GGA-PBEsol predicts that ordered MoS$_{1.5}$Se$_{0.5}$ [P3m1] has a m$_{e}$* of 0.56 m0.
SCAN gives YLuAl2O6 [P-3m1] (+3.6% uniaxial strain along [0001], other dimensions held) a m$_{e}$* of 0.38 m0.
GGA-PBEsol predicts that InGaScAlO6 [Cm] (+2.4% biaxial strain in the (001) plane, other dimensions held) has a m$_{e}$* of 0.32 m0.
LDA gives In2SeS [Pm] (-2.4% biaxial strain in the (001) plane) a m$_{e}$* of 0.11 m0.